Calculated properties

Q: What does PET-OMat-S (machine-learned potential) give for orthorhombic CoNiSi2Ti2 (Pmn21, #31)?
A: The bulk modulus B is 169 GPa.